formula	space group	theory	V/N [A^3/atom]
Cu₂InBSe₄	I4̄	r²SCANh	21
SrRh₄Sb₁₂	Im3̄	DFT-r2SCAN	24
V₂FeB₂	P4/mbm	DFT-r2SCAN	9
YRh₁₆Pt₇	Cm	DFT-r2SCAN	15
Co₂₄Ni₅	I4̄3m	DFT-r2SCAN	11
Hf₂TiSe₄	C2/m	r²SCAN+rVV10	21
Hf₇Ta(P₂O₇)₈	P1	DFT-r2SCAN	15
Bi₂FeO₆	P321	r²SCAN+U	13
CaZnBi2	P4/nmm	DFT-r2SCAN	28
LaNdSe3	Pnma	r²SCAN+rVV10	27
Sr₂MnNbO₆	I4/m	r²SCAN+U	12
DyBiSe₃	R3m	rev-vdW-DF2	28
Ba3Y2F12	P4/mbm	DFT-r2SCAN	16
Mn₂Sn₃O₈	P6₃mc	r²SCAN+U	13
Sc2Co5GaB2	P4/mbm	DFT-PBEsol	11
Ti₃Ir₂In₃	P6̄2m	DFT-r2SCAN	18